DFT results

With a mean-field microkinetic model on optB88-vdW//rev-vdW-DF2 (worse than guessing on published processes), we obtain for the Ru(CH2CHCHCH2)(PhEt)/purge/O2/purge/NH3/purge sequence for thermal ALD of Ru on Ru(0001) (doses: 10 Pa for 2 s then 100 Pa for 10 s then 100 Pa for 10 s, with 5 s purges, PhEt: ethylbenzene) (remark: this model missed its lab check; the precursor already loosens a ligand as it lands; the model has no sink for the precursor's carbon, so any that stays limits growth; self-limited growth) a net GPC (Ru, 400 °C) of 3.2 atoms/nm².